compound, system, method, remark, "log10(r_net / s⁻¹) per site at 150 °C, competing reactions neglected", "log10(r_net / s⁻¹) per site at 250 °C, competing reactions neglected", "log10(r_net / s⁻¹) per site at 350 °C, competing reactions neglected"
amorphous SiO2 with 4.1 OH per nm², "reaction Mo(CO)6 → Mo(CO)5* + CO at a full inhibitor layer of acetic acid (bound by AcOH + OH* → C2H3O2* + H2O; 3.4 per nm²), less one molecule per cell,, 1.45 nm² cell, gas at 10 Pa", transition-state theory on ωB97M-V//r2SCAN+rVV10, not checked against measurements; one patch of a glass that a learned potential made; the slab has a lower form; with estimated vibrations, -7.1, -5.6, -4.6